Crystal	Symmetry	System	Method	Remark	Result
amorphous InGaZnO4 (cooled at 3 K/ps)	-	In atom (with a share of the trapped electrons; neighbours O at 2.12, 2.23, 2.25 and 2.41 Å; nearest metal Zn at 2.58 Å; 1.67 Å from the defect) at an O vacancy (charge 0; the missing O was bonded to 1 In, 1 Ga and 1 Zn; nearest metals In at 1.7 Å, Zn at 2.0 Å, Ga at 2.1 Å, Zn at 2.8 Å and Ga at 3.1 Å)	LAK ΔSCF on r2SCAN geometries	not checked against measurements; a learned potential made the glass; it may ionize in a larger cell	In 3d core-level shift (CLS) from the mean In binding energy in the pristine film -0.69 eV
monoclinic HfO2	P21/c	Au on Hf's site, charge +2, spin 1/2, about C1 symmetry, nucleus: Hf with 7 O at 2.01 to 2.29 Å, 2.19 Å from the atom with the most spin, mean of 2 alike	HSE06	the isotropic part lacks core polarization	smallest-magnitude principal value of the ¹⁷⁷Hf hyperfine tensor -13.3 MHz; ¹⁷⁷Hf HFC principal value A_ii (second largest in magnitude) -14.9 MHz; ¹⁷⁷Hf principal hyperfine coupling constant (largest in magnitude) -16.3 MHz
α-quartz silicon(IV) oxide	P3221	defect pair of a magnesium dopant on a silicon site and a magnesium dopant on a silicon site (MgSi–MgSi), charge -2, atom: O with 1 O at 1.50 Å and 2 Mg at 1.99 to 2.03 Å, 1.7 Å from the defect	PBEsol ΔSCF on r2SCAN geometries	such values missed their lab check; less sure, as charge may have moved towards the hole	ΔBE(O 1s) vs. defect-free bulk -1.82 eV
gaseous dichlorodioxomolybdenum (MoO2Cl2)	-	Mo atom (bonded to 2 O and 2 Cl), isolated-molecule calculation	PBEsol ΔSCF on r2SCAN+rVV10 geometries	its lab check passed, but lacked some of these elements; functionals disagree widely; less sure for a transition metal in a compound	core-level Mo 3d5/2 binding-energy shift (relative to Mo bonded to 6 C in gaseous hexacarbonylmolybdenum) 4.35 eV
diffusion of subsurface O toward the Si-terminated IrSi(011) surface	-	axes b < a < c, 1.3 O atoms/nm², from its most stable site 2.15 to 4.3 Å deep to that up to 2.15 Å deep	BEEF-vdW on rescaled rev-vdW-DF2 geometries	not checked against measurements; a whole plane shifted sideways, so it may depend on the slab's size	overall classical barrier height (ZPE excluded) 0.43 eV
clean (0001) surface of ruthenium	-	Br atom (bonded to Hf, and to Ru of the surface; one of 2 alike) of intact adsorbed HfBr4, coverage 0.99 × 10¹⁴ cm⁻²	RPBE ΔSCF on r2SCAN+rVV10 geometries	not checked against measurements	Br 3d5/2 XPS chemical shift referenced to Br bonded to Hf in the free HfBr4 molecule after addition of the adsorbate-free surface's work function -1.91 eV
silicon (100) surface, 2×1 dimer reconstruction, with one chlorine atom on each dimer atom	-	GeCl4 adsorbed, 1.18 nm² surface unit cell	HSE06-D3(BJ)//r2SCAN+rVV10	not checked against measurements	non-dissociative adsorption energy (negative if bound) -0.37 eV
β-Si3N4(0001) with NH2 and NH coverages of 6.0 and 6.0 nm⁻²	-	band of the N-H stretch of hydrogen-bonded NH2 bonded to two Si (the higher in wavenumber of 2 such; one mode per cell) at the reacting site before the step N-MoF5* + N2H4 → N-MoF4(NHNH2)* + HF (earlier: MoF6 binds at N-H and loses F as HF; one surface proton had also moved), 1.5 nm² supercell	r2SCAN+rVV10	such values missed their lab check in r2SCAN+rVV10; rough for a hydrogen-bonded group	anharmonic frequency (Morse estimate) 2767 cm^-1
fluorite-type cobalt disilicide	Fm-3m	sulfur dopant on a silicon site (SSi)	GGA-PBEsol	not checked against measurements	formation energy change ΔE_form for a -1.5% hydrostatic change in cell volume -2 meV; formation energy change ΔE_form for a +1.5% hydrostatic change in cell volume 0 meV; ΔE_f at -2% biaxial strain in the (001) plane -2 meV; ΔE_f at +2% biaxial strain in the (001) plane -8 meV; ΔE^f (σ ∥ [100], ε = -1%) -1 meV; ΔE^f (σ ∥ [100], ε = +1%) 0 meV
wolfram	Im-3m	random distribution of Al on the W sublattice, 6.0 defects per 100 lattice sites, static lattice, directionally averaged	r2SCAN + Kubo-Greenwood on PBEsol geometries	not checked against measurements; spin-orbit coupling, which is left out, would probably raise it	residual (zero-temperature) resistivity 60.7 μΩ-cm; concentration-normalised residual resistivity of the defects 10 μΩ cm per % of sites
reaction Mo(CH2CHCH2)Cp(CO)2(g) + 8 H2O(g) → Mo(s) + 10 CO(g) + 13 H2(g)	-	-	optB88-vdW//rev-vdW-DF2	this method missed its lab check, putting depositions too far uphill	reaction energy (electronic) 14.10 eV; Δ_rG at 200 °C, p_i = 1 bar for every gas 2.31 eV; Δ_rG at 300 °C, p_i = 1 bar for every gas 0.46 eV; Δ_rG at 400 °C, p_i = 1 bar for every gas -1.42 eV
amorphous indium-gallium oxide (1:5 In:Ga)	-	Ga atom (bonded to 4 O; 2.25 Å from the defect) at interstitial H (charge -1; as H on metal; nearest metals Ga at 1.7 Å, Ga at 1.8 Å, Ga at 2.3 Å, Ga at 2.8 Å and In at 3.3 Å)	r²SCAN	not checked against measurements; a learned potential made the glass; usually not the lowest form at this charge; without the cell's charged background, about 0.2 eV higher per unit of positive charge; with the core hole its sign may differ	ΔE_B(Ga 1s, initial state) with respect to the pristine-film Ga average -0.19 eV; ΔE_B(Ga 1s, initial state) with respect to the same site in the defect-free cell 0.01 eV
the gas-phase dissociative electron attachment e⁻ + tBuNHNH2 → CH3C(CH2)(CH3)NHNH2⁻ + H	-	parent molecule: tert-butylhydrazine	B2GP-PLYP-D3(BJ)//ωB97X-D3(BJ)	not checked against measurements	thermodynamic threshold energy at 0 K 3.70 eV
unimolecular decomposition of TiF3(NH3)(g) to TiF2(NH3)(g) and F(g)	-	-	r2SCAN-D4//ωB97X-D3(BJ)	not checked against measurements	energy required to break the bond at T = 0 K 6.13 eV
N vacancy close to the Si3N4/GaN interface for the two polar orientations of GaN	-	5.1 Å deep in a-Si3N4 on Ga-face GaN (0001), interface 1, 3 Si neighbours	HSE06	one site in one model; includes a wider rearrangement of the stack; this method missed its lab check	energy of the +1/0 transition level relative to the valence-band edge of GaN 2.46 eV; trap level (+1/0) below E_C of GaN 0.75 eV; (+1/0) charge transition level above the a-Si3N4 VBM 2.07 eV; energy from the +1/0 transition level up to the amorphous Si3N4 CBM 2.37 eV; energy of the 0/-1 transition level relative to the valence-band edge of GaN 2.86 eV; trap level (0/-1) below E_C of GaN 0.35 eV
Cu(C2H5)_ads → Cu_ads + C2H5_ads on copper (111)	-	-	rev-vdW-DF2	this method puts whole depositions too far uphill	ΔE_rxn (species adsorbed separately) 0.34 eV